Mg6Te5Se (C2/m), +2.4% shear strain between [001] and [010] / revTPSS (remark: doubtful) / conduction-band effective mass 0.23 m0
monoclinic Nb2 Ni7 (C2/m, No. 12) / r2SCAN meta-GGA / lattice parameter a 4.534 angstrom / b-axis lattice constant 8.001 angstrom / c 6.175 angstrom / ρ 9.270 g/cc / mean distance to the closest neighbouring atom 2.380 angstrom / conventional unit cell angle β 107.4 °
RbCrVCl6 (P-31c), +0.5% biaxial strain in the (0001) plane / DFT (PBEsol) / magnetic moment per atom 0.67 Bohr magnetons per atom
MnFeNi4Ga2 (P4/mmm), +3% uniaxial strain along [001] / DFT (PBEsol) / mean atomic volume 11.5 Å^3/atom
monoclinic Ir1 La4 S2 Se1 (P2/m, No. 10), uniaxial strain ε = +1.2% along [001] / r2SCAN meta-GGA / lattice parameter a 7.371 angstrom / b-axis lattice constant 4.160 angstrom / c 7.564 angstrom / ρ 6.805 g/cc / mean distance to the closest neighbouring atom 2.926 angstrom / shortest La nearest-neighbour distance 2.851 angstrom
triclinic Se6 Sn1 Te2 Zr3 (P1, No. 1) / DFT-LDA / density of states within about 0.4 eV of the Fermi energy 0.294 states/eV per atom
MgV3N (Pm-3m) / MS0 / magnetic moment per atom 0.59 Bohr magnetons per atom
Li2HgGeS3Se (Cm) / DFT (PBEsol) / mean atomic volume 21.9 Å^3/atom
orthorhombic Cu2 In1 Sn1 (Pmmn, No. 59), Pmmn before relaxation / DFT (PBEsol) / theoretical band-gap energy 0.00 eV
SnI3 (R-3) / evGW0@r2SCAN / theoretical Eg^dir 3.989 eV
orthorhombic Au2 Se4 Si1 Zn1 (Pmn21, No. 31), uniaxial strain ε = -2% along [001] / DFT (PBEsol) / mean atomic volume 23.0 Å^3/atom
monoclinic As1 Ga4 In3 N6 (Cm, No. 8) / DFT (PBEsol) / density of states within about 0.4 eV of the Fermi energy 0.058 states/eV per atom